Calculated properties

1. hexagonal GaP, (11-20)-oriented surface, thickness t = 7.7 Å: RPBE+D3 (remark: doubtful: it includes the strain energy of another functional's geometry) surface energy γ 0.87 J/m2 [experiment: GaP (F-43m): surface energy 2.6 J/m² (single crystal, (100) face, indentation bend fracture)]
2. rhombohedral MoCoNiSi₃ [R3m], (11-20)-oriented surface, thickness t = 5.7 Å: GGA-PBE (remark: doubtful: it includes the strain energy of another functional's geometry) surface energy γ 1.87 J/m2